{"compound": "aqueous Si(OSiH3)F2-OSiH3 + H2SO4 reaction (Si–O cleavage, SiO2 cluster model)", "system": "associative route in 1 M pre-associated etchant with 3 extra explicit solvent waters", "method": "ωB97M-V/SMD//B3LYP-D4", "remark": "this method missed its lab check", "electronic energy of the reactant complex relative to the separated reactants [kJ/mol]": -31.0, "electronic energy of the first transition state relative to the separated reactants (Si-O forms) [kJ/mol]": -14.2, "electronic energy of the first intermediate relative to the separated reactants (adduct) [kJ/mol]": -18.6, "electronic energy of the second transition state relative to the separated reactants (H transfer) [kJ/mol]": 4.4, "electronic energy of the second intermediate relative to the separated reactants (adduct) [kJ/mol]": -3.4, "electronic energy of the third transition state relative to the separated reactants (Si-O breaks and H transfer) [kJ/mol]": 0.8}
{"compound": "adsorbed H2 on the Mo–Si-terminated t-MoSi2(110) surface (t = tetragonal)", "method": "rev-vdW-DF2", "remark": "this method missed its lab check on binding energies", "harmonic free energy of adsorption at 10 Pa (200 °C) [eV]": 0.36, "harmonic free energy of adsorption at 10 Pa (300 °C) [eV]": 0.56, "harmonic free energy of adsorption at 10 Pa (400 °C) [eV]": 0.75}
{"compound": "a-Al2O3 functionalized with OH at 7.2 groups/nm²", "system": "surface O atom (bonded to H and 2 Al; accepting an H bond from O, donating an H bond to Cl; 2.5 Å below the adsorbate-free surface's top heavy atom) beside intact adsorbed TaCl5, surface coverage 0.90 nm⁻²", "method": "r2SCAN on r2SCAN+rVV10 geometries", "remark": "one small patch, and a learned potential made the glass; the surface is metastable, as it has a lower form; a bond of the surface opens", "Bader charge of O (ground state) [e]": -1.56, "Bader charge of O (with the core hole, counting its charge) [e]": -0.94}
{"compound": "GaN", "space_group": "P63mc", "system": "wurtzite structure, in tension along [2-1-13], other stresses relaxed", "method": "GGA-PBEsol", "remark": "the same calculation in r2SCAN missed its lab check", "ideal tensile strength (first peak of the true stress) [GPa]": 35.9}
{"compound": "the gas-phase dissociation Ru(dmbd)(CO)⁻ → Ru(dmbd)⁻ + CO", "system": "dmbd: 2,3-dimethylbutadiene", "method": "ωB97M-V//ωB97X-D3(BJ)", "remark": "not checked against measurements", "dissociation energy at 0 K [eV]": 2.53}
{"compound": "4H-SiC", "system": "B_C–H_i pair, 4H polytype, charge -1, spin 1/2, on the quasi-cubic site of C, about Cs symmetry, nucleus: C with 4 Si at 1.87 to 1.89 Å, 3.44 Å from the atom with the most spin", "method": "PBEsol on HSE06 geometries", "remark": "this charge is never the stable one", "isotropic ¹³C hyperfine coupling a [MHz]": 28.7, "axial ¹³C hyperfine coupling b (A∥ = a + 2b) [MHz]": 1.80, "net spin on the atom (in its Voronoi cell) [electrons]": 0.021}
{"compound": "gas-phase dissociation SnMe3(OiPr)⁻ → SnMe2(OiPr) + CH3⁻", "method": "ωB97M-V//ωB97X-D3(BJ)", "remark": "not checked against measurements; the ion is at best metastable", "dissociation energy at 0 K [eV]": 2.57}
{"compound": "1.85 at.% Al-substituted Si (Fd-3m, impurity density 9.2×10²⁰ cm⁻³)", "system": "neutral dopants in a periodic supercell, undoped r2SCAN lattice parameters, without SOC", "method": "TASK on r2SCAN geometries", "remark": "the same calculation in HSE06 missed its lab check", "calculated change in the band gap on doping (between the host-like band edges) [eV]": -0.105}
{"compound": "Si0.5Ge0.5(100)-(2×1) with one Cl per dimer atom, after F substitution of 3.3 Cl per nm²", "system": "surface area of 1.23 nm² per cell", "method": "rev-vdW-DF2//r2SCAN+rVV10", "remark": "one random arrangement of the alloy; r2SCAN+rVV10 missed its lab check on level shifts", "shift of the vacuum level from the unmodified surface (against the potential deep in the slab) [eV]": 0.30}
{"compound": "gas-phase reaction Li(dmae) → Li + dmae", "system": "dmae: 2-dimethylaminoethoxo", "method": "a collision-limit estimate on ωB97M(2)//PBE0-D3(BJ)", "remark": "not checked against measurements", "log10 of an upper bound on the high-pressure rate constant in s⁻¹ (200 °C)": -28.3, "log10 of an upper bound on the high-pressure rate constant in s⁻¹ (300 °C)": -20.4, "log10 of an upper bound on the high-pressure rate constant in s⁻¹ (400 °C)": -14.8}
{"compound": "an O vacancy near the interface of amorphous HfO2 on amorphous InGaZn4O7", "system": "6.7 Å into the amorphous InGaZn4O7 from interface 1, total charge +1, reaction: H in the O vacancy → the vacancy + H on a nearby anion", "method": "r2SCAN + transition-state theory with a kT/h prefactor", "remark": "one path at one site in one model; not checked against measurements", "log10 of the zero-point-corrected forward rate per second (at 125 °C)": 1.3, "log10 of the zero-point-corrected forward rate per second (at 400 °C)": 6.3}
{"compound": "Cl on O's site in amorphous InGaZnO4 of low density (4.75 g/cm³)", "method": "r²SCAN", "remark": "a learned potential made the glass; not checked against measurements; some of its traps are shallow in r2SCAN, and may ionise in a larger cell", "standard deviation over sites of the transition level (+1/-1) [eV]": 0.20}
{"compound": "gas-phase dissociation TiCp(NH2)3⁻ → TiCp(NH2)2⁻ + NH2", "method": "ωB97M-V//ωB97X-D3(BJ)", "remark": "not checked against measurements", "dissociation energy at 0 K [eV]": 3.46}
{"compound": "neutral C atom interacting with a neutral Kr atom in vacuum", "system": "lowest-energy state found, separate α and β spatial orbitals", "method": "scalar-relativistic r2SCAN", "net number of unpaired spins (0.4 Å apart)": 4, "net number of unpaired spins (0.45 Å apart)": 2, "net number of unpaired spins (0.5 Å apart)": 2, "net number of unpaired spins (0.6 Å apart)": 2, "net number of unpaired spins (0.7 Å apart)": 2, "net number of unpaired spins (0.8 Å apart)": 2}
{"compound": "C–O cleavage step CO(ad) → C(ad) + O(ad) on Mo(110) initially covered with 10.7 × 10¹⁴ O atoms per cm²", "system": "in-plane cell area 1.12 nm²", "method": "RPBE//rev-vdW-DF2", "remark": "not checked against measurements; the layer has a lower arrangement that the search missed", "reaction energy (each species adsorbed separately) [eV]": -0.89}
{"compound": "α-In2Se3-structured Ga2Se3 single layer", "system": "uniform polarization reversal at fixed lattice, starting with the fourfold metal below and sixfold above, s is the path length over all atoms", "method": "r2SCAN+rVV10", "remark": "not checked against measurements", "height of the middle anion above the metals' mean at s = 2.31 Å [Å]": 0.06, "height of the middle anion above the metals' mean at s = 2.58 Å [Å]": 0.00}